{"formula": "HF-treated TiO2 anatase (101) (bare before treatment, 1.7 HF/nm² adsorbed)", "case": "1.16 nm² cell", "xc": "r2SCAN+rVV10", "vacuum level shift relative to the unmodified surface, referenced to the electrostatic potential deep in the slab [eV]": 0.09}
{"formula": "amorphous HfO2 with 6.7 × 10¹⁴ OH cm⁻² originally, after conversion of 1.7 × 10¹⁴ cm⁻² of them to F", "case": "1.20 nm² cell", "xc": "rev-vdW-DF2//r2SCAN+rVV10", "remark": "one patch of a glass that a learned potential made", "vacuum level shift relative to the unmodified surface, referenced to the electrostatic potential deep in the slab [eV]": 0.45}
{"formula": "Si0.5Ge0.5(100)-2×1 with one H per dimer atom, post-replacement of 0.8 H/nm² with I", "case": "1.23 nm² cell", "xc": "HSE06//r2SCAN+rVV10", "remark": "one random arrangement of the alloy; r2SCAN+rVV10 missed its lab check on level shifts", "vacuum level shift relative to the unmodified surface, referenced to the electrostatic potential deep in the slab [eV]": 0.31}
{"formula": "initially clean InP(110) after adsorption of 2.7 F atoms per nm²", "case": "1.47 nm² cell", "xc": "rev-vdW-DF2//r2SCAN+rVV10", "remark": "a rebuilt layer, which a real surface needn't reach; r2SCAN+rVV10 missed its lab check on level shifts", "vacuum level shift relative to the unmodified surface, referenced to the electrostatic potential deep in the slab [eV]": -0.02}
{"formula": "AlN(10-10), with one OH on each top Al and one H on each top N, after replacing 4.3 OH per nm² by F", "case": "0.93 nm² cell", "xc": "RPBE//r2SCAN+rVV10", "remark": "the starting surface has a lower form", "vacuum level shift relative to the unmodified surface, referenced to the electrostatic potential deep in the slab [eV]": 0.96}
{"formula": "surface obtained by adsorbing 3.4 HF per nm² on the bare (111) face of bixbyite-structured In2O3", "case": "1.78 nm² cell", "xc": "rev-vdW-DF2//r2SCAN+rVV10", "remark": "a rebuilt layer, which a real surface needn't reach", "vacuum level shift relative to the unmodified surface, referenced to the electrostatic potential deep in the slab [eV]": 0.00}
{"formula": "monolayer MoS2 with 2.9 Cl per nm² adsorbed", "case": "1.40 nm² cell", "xc": "RPBE//r2SCAN+rVV10", "remark": "a rebuilt layer, which a real surface needn't reach; this coverage is unstable against its neighbours, or a lower structure was missed", "vacuum level shift relative to the unmodified surface, referenced to the electrostatic potential deep in the slab [eV]": 0.38}
{"formula": "rearranged NH2/NH-terminated amorphous Si3N4 after adsorption of 6.9 HCl/nm²", "case": "1.16 nm² cell", "xc": "rev-vdW-DF2//r2SCAN+rVV10", "remark": "a rebuilt layer, which a real surface needn't reach; one patch of a glass that a learned potential made", "vacuum level shift relative to the unmodified surface, referenced to the electrostatic potential deep in the slab [eV]": 0.72}
{"formula": "initially clean wurtzite ZnO(10-10) surface after adsorption of 8.9 HBr molecules per nm²", "case": "1.34 nm² cell", "xc": "r2SCAN+rVV10", "remark": "a rebuilt layer, which a real surface needn't reach", "vacuum level shift relative to the unmodified surface, referenced to the electrostatic potential deep in the slab [eV]": 1.34}
{"formula": "a rearranged form of fluorinated β-Ga2O3(010), with terminal F and bridging F, after replacing 0.7 O per nm² by 2 F each", "case": "1.37 nm² cell", "xc": "r2SCAN+rVV10", "vacuum level shift relative to the unmodified surface, referenced to the electrostatic potential deep in the slab [eV]": -0.04}
{"formula": "Br adsorbed on clean Si(100)-p(2×2) with tilted dimers, 5.1 atoms/nm²", "case": "1.18 nm² cell", "xc": "rev-vdW-DF2//r2SCAN+rVV10", "remark": "r2SCAN+rVV10 missed its lab check on level shifts", "vacuum level shift relative to the unmodified surface, referenced to the electrostatic potential deep in the slab [eV]": 0.41}
{"formula": "4H-SiC(0001), with one H on each top Si atom, after adsorbing 6.1 HF per nm²", "case": "0.98 nm² cell", "xc": "rev-vdW-DF2//r2SCAN+rVV10", "remark": "a rebuilt layer, which a real surface needn't reach; on the hexagonally stacked one of this polytype's two terraces; r2SCAN+rVV10 missed its lab check on level shifts", "vacuum level shift relative to the unmodified surface, referenced to the electrostatic potential deep in the slab [eV]": 0.69}
{"formula": "rearranged hydroxyl-terminated (OH) hexagonal La2O3(0001) slab after HF adsorption at 1.7 molecules nm⁻²", "case": "1.20 nm² cell", "xc": "HSE06//r2SCAN+rVV10", "remark": "a rebuilt layer, which a real surface needn't reach", "vacuum level shift relative to the unmodified surface, referenced to the electrostatic potential deep in the slab [eV]": 0.30}
{"formula": "structurally rearranged amorphous SiO2 carrying free OH groups after adsorbing 4.1 HCl molecules per square nanometer", "case": "1.45 nm² cell", "xc": "HSE06//r2SCAN+rVV10", "remark": "a rebuilt layer, which a real surface needn't reach; one patch of a glass that a learned potential made", "vacuum level shift relative to the unmodified surface, referenced to the electrostatic potential deep in the slab [eV]": 0.22}
{"formula": "initially clean GaAs(110) after adsorption of 5.9 Cl atoms per nm²", "case": "1.35 nm² cell", "xc": "r2SCAN+rVV10", "remark": "a rebuilt layer, which a real surface needn't reach; this method missed its lab check on level shifts", "vacuum level shift relative to the unmodified surface, referenced to the electrostatic potential deep in the slab [eV]": 1.33}
{"formula": "HF-treated MoO3(010) (alpha phase, bare before treatment, 7.0 molecules adsorbed per nm²)", "case": "1.29 nm² cell", "xc": "HSE06//r2SCAN+rVV10", "remark": "a rebuilt layer, which a real surface needn't reach; the slab may be too thin", "vacuum level shift relative to the unmodified surface, referenced to the electrostatic potential deep in the slab [eV]": -0.50}
{"formula": "initially bare diamond(100), with symmetric dimers (2×1), after adsorbing 2.0 F per nm²", "case": "1.01 nm² cell", "xc": "r2SCAN+rVV10", "remark": "r2SCAN+rVV10's magnetism here may be an artefact; this method missed its lab check on level shifts", "vacuum level shift relative to the unmodified surface, referenced to the electrostatic potential deep in the slab [eV]": 0.27}
{"formula": "hydroxylated monoclinic ZrO2(-111), with 4.5 bridging OH per nm², after replacing 1.5 OH per nm² by Cl", "case": "1.33 nm² cell", "xc": "RPBE//r2SCAN+rVV10", "vacuum level shift relative to the unmodified surface, referenced to the electrostatic potential deep in the slab [eV]": 0.58}
{"formula": "initially bare Y2O3(111) slab in the bixbyite structure with 6.2 O/nm² removed and 2 Cl added in place of each", "case": "1.94 nm² cell", "xc": "r2SCAN+rVV10", "remark": "a rebuilt layer, which a real surface needn't reach", "vacuum level shift relative to the unmodified surface, referenced to the electrostatic potential deep in the slab [eV]": 2.40}
{"formula": "H-terminated Ge(111) (one H per top Ge atom) with 2.4 H per nm² replaced by I", "case": "1.25 nm² cell", "xc": "rev-vdW-DF2//r2SCAN+rVV10", "remark": "r2SCAN+rVV10 missed its lab check on level shifts", "vacuum level shift relative to the unmodified surface, referenced to the electrostatic potential deep in the slab [eV]": 0.57}
{"formula": "initially bare MgO(100), after adsorbing 8.5 HBr per nm²", "case": "1.41 nm² cell", "xc": "rev-vdW-DF2//r2SCAN+rVV10", "remark": "a rebuilt layer, which a real surface needn't reach", "vacuum level shift relative to the unmodified surface, referenced to the electrostatic potential deep in the slab [eV]": 2.22}